Computed values

CH<sub>3</sub>C(C)CHC(CH<sub>2</sub>)CH<sub>3</sub> on Ru(0001) | RPBE//rev-vdW-DF2 (remark: the same calculation in rev-vdW-DF2 missed its lab check) | formation energy (against CH4(g) and H2(g)) 7.08 eV
O at an interstitial site in a-InGaZnO<sub>4</sub>, E<sub>F</sub> = E<sub>CBM</sub>, μ_O = ½E(O<sub>2</sub>), peroxide site, bond lengths at q = 0: O(1)–Ga 1.88 Å, O(1)–Zn 2.07 Å, O(2)–Zn 2.00 and 2.22 Å | r2SCAN (remark: a learned potential made the glass; not checked against measurements, and a related check on crystals missed; a single hole may be bound too weakly; one site in one model) | formation energy (charge -1) 0.29 eV
Mo(CH3)Cp2Cl adsorbed on Mo(110) | r2SCAN+rVV10//rev-vdW-DF2 (remark: the same calculation in rev-vdW-DF2 missed its lab check; some starts fell apart, so it may be short-lived) | formation energy (against Mo(s), CH4(g), HCl(g) and H2(g)) 7.48 eV
PF<sub>2</sub> on Rh(111) | optB88-vdW//rev-vdW-DF2 (remark: the same calculation in rev-vdW-DF2 missed its lab check) | formation energy (against HF(g), PH3(g) and H2(g)) -2.94 eV
fluorine-on-oxygen substitutional defect in amorphous indium-gallium-zinc oxide (In:Ga:Zn molar ratio of 1:2:1), O site with d(O–Ga) = 1.86 Å and d(O–In) = 2.06, 2.16 Å in the defect-free cell, ε<sub>F</sub> at CBM, μ = ½E(F<sub>2</sub>) and ½E(O<sub>2</sub>) | r2SCAN (remark: a learned potential made the glass; not checked against measurements; one site in one model; may include the glass's own relaxation; the ion has left its site, so it's more like an interstitial near a neutral vacancy) | formation energy (charge -1) 0.06 eV